Computed values

Formula & Space group & Case & Method & Remark & Work function [eV] \\
\hline
rhombohedral C4Cr2NbTa (11-20) & R-3m & 6.1 Å thick & HSE & - & 4.2 \\
orthorhombic CHfTi2 (100) & Cmmm & 4.6 Å thick & BLYP & - & 3.1 \\
orthorhombic AuPt3 (110) & Pmmm & 6.9 Å thick & GGA-PBEsol & - & 5.8 \\
tetragonal Ca2SrZn3 (110) & P4/mmm & 5.2 Å thick & BLYP & - & 1.2 \\
tetragonal NiTiZr2 (110) & P4mm & 4.4 Å thick & vdW-DF3-opt2 & - & 4.1 \\
Si2TaTi & - & (11-20)-cut slab, ~7 Å slab cut parallel to the {110} planes of the cubic parent structure & r²SCAN+rVV10 & - & 4.7 \\
trigonal Ni2Se3Sn (0001) & P-3m1 & 5.1 Å thick & r²SCAN & - & 4.2 \\
cubic FeGaMnV (110) & F-43m & 6.0 Å thick & GGA-PBEsol & doubtful & 4.9 \\
Ti2AlN & P63/mmc & (10-10) surface, 10.3 Å film & GGA-PBEsol & - & 3.8 \\
Mg4IrCu2 & - & (0001) film, about 14 Å thick (on the ordered crystal's own axes), with Cd for the outermost Mg & vdW-DF-cx & - & 4.1 \\
tetragonal AsPt3Y (100) & I4mm & 6.0 Å thick & r²SCAN+SOC & - & 4.4 \\
monoclinic Mg2Pd3Zn4 (001) & C2/m & 15.0 Å thick & vdW-DF-cx & - & 4.3 \\
tetragonal Ni6Se2Sn (100) & I4mm & 3.6 Å thick & r²SCAN & - & 4.6 \\
hexagonal Ag2Pd3Y3 (10-11) & P63/mcm & 4.4 Å thick & r²SCAN & - & 3.0 \\
hexagonal Au2Nb (11-20) & P6/mmm & 11.6 Å thick & HLE17 & doubtful: the run may have ended in a false, metastable or unconverged electronic or spin state & 5.2 \\
tetragonal GeV7 (100) & I4/mmm & 8.4 Å thick & GGA-PBEsol & - & 4.6 \\
monoclinic Al3Cu7 (100) & C2/m & 12.8 Å thick & r²SCAN & - & 4.3 \\
tetragonal AgPdSc (110) & I4mm & 9.7 Å thick & r²SCAN & - & 3.8 \\
hexagonal AsHfMo (10-10) & P-62m & 6.1 Å thick & WC & - & 3.8 \\
tetragonal Pd3Sc2Y (110) & P4/mmm & 7.1 Å thick & HSEsol & - & 3.5 \\
In5Nb2 & - & (100)-cut slab, around 10 angstroms thick, outermost indium swapped out for aluminum & HSE & - & 3.9 \\
Pd3Te2 & Cmcm & (110) surface, 11.1 Å film & DFT-LDA & - & 4.9 \\
MoS2TaTe2 & - & free-standing 2D crystal & GGA-PBEsol & doubtful & 4.9 \\
TiNiCuAl & - & (110) film, about 8 Å thick, with Pt for the outermost Al & HSEsol & - & 4.8 \\